DFT results

PBEsol on HSE06 geometries predicts that interstitial fluorine complexed with scandium substituting for silicon in 4H-SiC (4H polytype, charge +1, spin 1/2, on the quasi-cubic site of Si, about Cs symmetry, nucleus: Si with 4 C at 1.84 to 1.97 Å and 1 Sc at 2.60 Å, 1.88 Å from the atom with the most spin) has a Voronoi atomic spin population ρ of 0.010 electrons.